DFT results

formula  case  functional  remark  ferroelectric switching barrier [meV per formula unit]
wz-GaN:Zn,Hf with 25% Zn and 25% Hf as percentages of all cation sites  fully relaxed, one Ga24Zn12Hf12N48 SQS, lowest unconstrained polarization switching pathway found for 48 f.u.  HSE06 on r2SCAN+rVV10 geometries  not checked against measurements  68.6